Pt2Pd2SiGe3 [Pm] | GGA-PBEsol | DOS near E$_F$ (about ±0.2 eV) 0.264 states/eV per atom
ZnGeO$_2$ [No. 12], under an applied pressure of 6 GPa | HSE06@PBE | computed E$_g$ 2.6 eV
ordered YSc$_{0.5}$Ga$_{0.5}$N$_2$ [No. 10] | r2SCAN meta-GGA | cell volume per atom 13 Å^3/atom
B2 TiCo | SCAN | DOS near E$_F$ (about ±0.2 eV) 0.552 states/eV per atom | average band velocity magnitude at E$_F$ 4.486 10⁵ m/s | spin polarization near the Fermi level 55.75 % | largest single-site spin moment (m$_{max}$) 1.380 μB
Hf$_5$CN$_4$ [No. 166] | GGA-PBEsol | cell volume per atom 12 Å^3/atom
TiVGa5 [Pmc21], +2% biaxial strain in the (010) plane, other dimensions held | PW91 | DOS near E$_F$ (about ±0.4 eV) 0.520 states/eV per atom
ordered Sn$_{0.5}$Ge$_{0.25}$Si$_{0.25}$O$_2$ [No. 35], +3% equibiaxial strain in (010) | MACE-MPA-0 (machine-learned potential) (remark: without LO-TO splitting) | ω$_{max}$(Γ) 767 cm⁻¹
VTiO$_3$ [No. 161], +2% equibiaxial strain in (10$\bar{1}$0) | r2SCAN meta-GGA | magnetic moment 0.0 μB per atom
Sr2NdV3O8 [C2/m] | PBE+U | E$_f$ -2.9 eV/atom
GeBi$_2$Te$_4$ [No. 166] | r2SCAN+rVV10 | computed E$_g$ 0.9 eV; vs lab value: band gap = 0.23 eV
GaSe, two-dimensional crystal | HSE06@PBE | valence band maximum below the vacuum level 6.2 eV
GeSi5C2 [Pmm2], +0.5% biaxial strain in the (001) plane | GFN1-xTB (tight binding) | cell volume per atom 16 Å^3/atom
osbornite (TiN) | DFT-LDA (remark: without LO-TO splitting) | ω$_{max}$(Γ) 554 cm⁻¹
SnPbCa$_2$O$_6$ [No. 87], under an applied pressure of 6 GPa | AM05 | computed E$_g$ 0.8 eV
CuPt-ordered GaP$_{0.5}$As$_{0.5}$ [No. 160], +1% axial strain in the [11$\bar{2}$0] direction | GFN1-xTB (tight binding) (remark: without LO-TO splitting) | ω$_{max}$(Γ) 303 cm⁻¹
β-MnNi, +2% equibiaxial strain in (001) | MEAM (force field) | wavenumber of the lowest-lying optical phonon at the Brillouin zone centre (negative if imaginary) 294.3 cm⁻¹
CdNa$_2$Ge [No. 216] | PBE+SOC | cell volume per atom 22 Å^3/atom
ordered Ta$_{0.5}$Nb$_{0.5}$As$_{0.25}$P$_{0.75}$ [No. 5] | GGA-PBEsol | a 4.735 angstrom | b lattice parameter 11.36 angstrom | unit-cell parameter c 4.734 angstrom | calculated density 9.330 g/cm³ | average distance from each atom to its closest neighbor 2.523 angstrom | conventional-cell β 90.23 °
zinc-blende Si$_{0.5}$Ge$_{0.5}$ [No. 216] | GGA-PBEsol | modulus of rigidity (Hill average) 56.32 GPa | Young's modulus (Voigt–Reuss–Hill average) 137.4 GPa | total-energy difference E − E_P$\bar{3}$m1 -2.36 meV/atom | ν$_{VRH}$ 0.220 | empirically predicted hardness H$_V$ 8.504 GPa
TiHf$_2$SiO$_8$ [No. 119], under +2.4% shear between [110] and [001] | PET-OMAD-S (machine-learned potential) | strain energy E$_s$ 1.144 meV/atom | τ$_{shear}$ 1.383 GPa
cubic BaTiO3 [Pm-3m], +1.2% biaxial strain in the (001) plane | GGA-PBE | computed direct gap E$_g$,dir 1.809 eV; vs lab value: unstrained BaTiO3 (Pm-3m): band gap = 3.41 eV (thermal gap from high-temperature equilibrium conductivity (above 600 C), conductivity minimum vs PO2)
ordered Sn$_{0.5}$Ge$_{0.25}$Si$_{0.25}$N [No. 4], using the Zn$_2$GeSiN$_4$ cell parameters | GGA-PBEsol | average distance from each atom to its closest neighbor 1.842 angstrom | average Sn-site bond length (4 nearest neighbors) 2.314 angstrom
BiTl$_2$SbTe$_4$ [No. 12] | DFT-LDA (remark: doubtful: it includes the strain energy of another functional's geometry) | E$_f$ -0.2 eV/atom
ordered In$_{0.4}$Al$_{0.6}$P$_{0.8}$As$_{0.2}$ [No. 160] | DFT-LDA (remark: doubtful: it includes the strain energy of another functional's geometry) | E$_f$ -0.4 eV/atom